K3Cr2P3S12 (space group P21/c)
functional: r2SCAN+rVV10
ΔEf: -0.9 eV/atom

La₃CuAl₃ (space group C2/m, no. 12)
functional: r2SCAN meta-GGA
ΔEf: -0.4 eV/atom

Ba₂PdZn₂ (space group C2/m, no. 12)
functional: r2SCAN meta-GGA
ΔEf: -0.4 eV/atom

PbAl2O5 (space group Cmcm)
functional: r2SCAN meta-GGA
ΔEf: -2.3 eV/atom

Gd₄Ga₂O₉ (space group P2₁/c, no. 14)
functional: r2SCAN meta-GGA
ΔEf: -3.2 eV/atom

RbTlGeO₃ (space group P1̄, no. 2)
functional: r2SCAN meta-GGA
ΔEf: -1.6 eV/atom

Cs3Pb2CdBr9 (space group P-3m1)
functional: r2SCAN+rVV10
ΔEf: -1.5 eV/atom

LiTi₃Cl₈ (space group Cm, no. 8)
functional: r2SCAN+U+rVV10
ΔEf: -1.9 eV/atom

Sc8Ag2Zn (space group C2/m)
functional: r2SCAN meta-GGA
ΔEf: -0.2 eV/atom

Ta3V3Rh2 (space group Pmm2)
functional: r2SCAN meta-GGA
ΔEf: -0.3 eV/atom

Sc₂Ga₂Sn (space group P4/mbm, no. 127)
functional: r2SCAN meta-GGA
ΔEf: -0.6 eV/atom

Ca₃Ni (space group Pnma, no. 62)
functional: r2SCAN meta-GGA
ΔEf: -0.1 eV/atom